First-principles data

formula & symmetry & case & method & result \\
\hline
Ag4Ca3F18Li2Mg3 & P4/mbm, #127 & - & HSE & theoretical least direct gap 4.34 eV \\
Sc3AsTe & Pnma & - & a learned potential, on slabs that it relaxed and DFT didn't & mean surface energy of the equilibrium shape, from slabs that a learned potential relaxed and DFT didn't 1.19 J/m²; share of the equilibrium shape on its main form of face, from slabs that a learned potential relaxed and DFT didn't 24 %; flatness of the equilibrium shape, from slabs that a learned potential relaxed and DFT didn't 1.12; elongation of the equilibrium shape, from slabs that a learned potential relaxed and DFT didn't 1.03; sphericity of the equilibrium shape, from slabs that a learned potential relaxed and DFT didn't 0.96 \\
CsRbTe2 & Pmc21 & - & G0W0 with spin-orbit coupling & theoretical band gap 2.35 eV \\
Cu5Sn4 & P1, #1 & slab: large & r²SCAN & adsorption energy of H by r2SCAN -0.12 eV; adsorption energy of CO by r2SCAN -1.24 eV; adsorption energy of H less that of CO by r2SCAN 1.12 eV \\
Sr2Mg2As2S & R-3m & - & G₀W₀@r²SCAN (with r²SCAN's spin-orbit coupling added) & theoretical least direct gap by G0W0 with spin-orbit coupling 3.17 eV; theoretical excess of the least direct gap over the band gap by G0W0 with spin-orbit coupling 0.64 eV \\
TiW3 & Immm, #71 & hydrogen in an interstitial position (H_i) & r²SCAN & binding energy of one added H atom 0.09 eV; volume that one added H atom takes up 2.1 Å³; change of the cell's net moment with one H atom added 0.00 μB \\
LiMg2Pd2 & I4/mmm, #139 & - & r²SCAN & volume 16.0 Å³ per atom \\
Be3CoMn2 & P63/mmc, #194 & - & r²SCAN & formation energy -0.22 eV per atom \\
Ba3Cu2O & P-6m2, #187 & - & r²SCAN+rVV10 & volume 28.2 Å³ per atom \\
BiBr4Cu & I41/a, #88 & - & HSE & theoretical band gap 2.38 eV \\
Bi2Zr5O13 & P-1 & - & HSE & theoretical least direct gap 4.42 eV \\
BeMgTe2 & I-42d, #122 & neutral beryllium vacancy defect (VBe) & r²SCAN & change of the net moment by a vacancy 2 μB \\
In2O5Si & P21/c, #14 & - & r²SCAN & bulk modulus 169 GPa \\
FeGe2Th & P21/m, #11 & (111) slab & r²SCAN & surface energy 1.14 J/m² \\
NaO6RbTa2 & P4/mmm, #123 & - & an optimally tuned hybrid with spin-orbit coupling & theoretical band gap 3.93 eV \\
MnSiAsSe & I4/m & - & r²SCAN & bulk modulus 20 GPa \\